crystal & symmetry & case & method & surface energy [J m⁻²] \\
\hline
Ir8Ni(411) surface & I4/mmm, no. 139 & spin-unpolarized & DFT (r2SCAN) & 2.75 \\